Simulation summary

PBEsol run on rhombohedral MnIr3Si4 (R3) finished: atomic volume = 12.8 Å^3/atom
PBEsol run on tetragonal MgZn2O3 (I-4m2), under -2.4% of biaxial strain in the (001) plane finished: unit-cell edge length a = 3.160 Å, c-axis lattice parameter = 14.00 Å
LAK run on monoclinic Cd3HgTe2S2 (Cm) finished: hole conductivity effective mass (directional harmonic mean) = 0.238 m₀
PBE+D4 run on rhombohedral Li2Zn (R3m) finished: average DOS within approximately ±0.2 eV of the Fermi level = 0.385 states/eV per atom, avg. Fermi velocity vF = 8.765 10⁵ m/s
PBEsol run on cubic Cd2SiO4 (Fd-3m) finished: calculated density = 6.372 g/cc, mean nearest-neighbor separation = 1.852 Å, unit-cell edge length a = 8.709 Å, average distance d_avg from Si to the 4 nearest atoms = 1.670 Å
SevenNet-0 (machine-learned potential) run on Si2CO6 (C2), neutral Si-on-C antisite, 36-atom cell, from the pure elements finished: formation energy E_f = -5.25 eV
SevenNet-0 (machine-learned potential) run on Al3PAs2 (I-4m2) finished: single-crystal elastic constant C44 = 43.76 GPa, Poisson's ratio (Hill) = 0.300, calculated Vickers hardness (empirical relation) = 5.339 GPa, vL (polycrystal) = 6.209 km/s, transverse acoustic velocity vT in polycrystalline form = 3.317 km/s, elastic Debye temperature θD = 390.5 K
LDA run on Mo4S3Se3Te2 (P3m1) finished: calculated largest gap near EF = 0.223 eV, calculated HOMO-LUMO gap = 0.223 eV